1. gas-phase dissociative ionization e⁻ + RhCp(CO)(thf) → Rh(CO)(thf) + Cp⁺ + 2 e⁻, thf: tetrahydrofuran: ωB97M-V//ωB97X-D3(BJ) (remark: not checked against measurements) thermochemical threshold energy at 0 K 11.17 eV
2. gas-phase dissociative electron attachment e⁻ + CoCp(vtms) → CoCp⁻ + SiMe3(vinyl), vtms: vinyltrimethylsilane: ωB97M-V//ωB97X-D3(BJ) (remark: not checked against measurements; a structure keeps a stray imaginary mode) thermochemical threshold energy at 0 K 1.21 eV
3. gas-phase dissociative ionization e⁻ + SiF3(SMe) → SiF3 + SMe⁺ (rearranged) + 2 e⁻: CCSD(T)//ωB97X-D3(BJ) (remark: not checked against measurements) thermochemical threshold energy at 0 K 11.90 eV
4. gas-phase dissociative electron attachment e⁻ + GeCpCl3 → GeCpCl2⁻ + Cl: B2GP-PLYP-D3(BJ)//ωB97X-D3(BJ) (remark: not checked against measurements) thermochemical threshold energy at 0 K 0.48 eV
5. the gas-phase ion-pair formation e⁻ + Y(NH2)(NEtMe)2 → Y(NEtMe)2⁺ (rearranged) + NH2⁻ + e⁻: PBE0-D3(BJ)//ωB97X-D3(BJ) (remark: not checked against measurements) thermochemical threshold energy at 0 K 8.31 eV